DFT results

orthorhombic La₄Ir₃Ge (lanthanum iridium germanide) (space group Pmm2), at 4.5 GPa
functional: r2SCAN
longest Ge–neighbour distance in the first coordination sphere: 2.585 angstrom
volumetric change: -4.592 %